| formula | symmetry | case | functional | remark | result | measured |
|---|---|---|---|---|---|---|
| cubic KLaHf2O6 | #225 | - | PW91 | doubtful: it includes the strain energy of another functional's geometry | energy per atom referenced to the Amm2 structure 95.36 meV atom⁻¹ | - |
| tetragonal Pb2MnHgO4 | #123 | - | PBE | - | magnetization M 0.00 Bohr magnetons per atom | - |
| wurtzite CdO | P63mc | +1% biaxial strain in the (11-20) plane | PBEsol | - | unit-cell parameter a 3.653 Å; unit-cell edge length c 5.742 Å; crystal density 6.508 g/cm3; nearest-neighbor distance averaged over all atoms 2.194 Å; shortest center-to-vertex distance in the Cd coordination polyhedron 2.194 Å; longest center-to-vertex distance in the Cd coordination polyhedron 2.216 Å | unstrained CdO (cubic, Fm-3m): density 8150 kg/m³ (298 K) |
| trigonal HfZr2O6 | #164 | - | r2SCAN | - | theoretical lowest direct bandgap 4.221 eV | - |
| In2Ga2AlP5 | Cm | - | PBEsol | - | theoretical E_gap 1.35 eV | - |
| Hf2TiVN4 | P4mm | at 4 GPa | PBEsol | - | average volume per atom 10.2 A^3/atom | - |
| monoclinic Sc2ZnSiO6 | #14 | strained +0.75% in shear between [100] and [010] | HSEsol | - | theoretical E_gap 6.24 eV | - |
| trigonal ordered In0.25Ga0.75Se0.75S0.25 | #156 | - | rev-vdW-DF2 | - | average volume per atom 25.2 A^3/atom | - |
| rhombohedral Ir4Cd | #166 | ε_biax = -1.5% in the (0001) plane | PET-OMat-S (machine-learned potential) | - | average volume per atom 15.1 A^3/atom | - |
| orthorhombic TiMo2Si6 | #21 | - | PET-OMat-S (machine-learned potential) | - | average volume per atom 13.7 A^3/atom | - |
| tetragonal Ni2CuAl3 | #99 | ε_[001] = +1.6%, uniaxial | LAK | - | N(E) within ~0.2 eV of EF 0.345 states/eV per atom | - |
| rhombohedral Mn3Pd2Ni2 | #160 | - | PBE | not the ground state; doubtful | N(E) within ~0.2 eV of EF 1.461 states/eV per atom; spin polarization around the Fermi energy -40.62 %; maximum local spin moment 2.352 Bohr magnetons | - |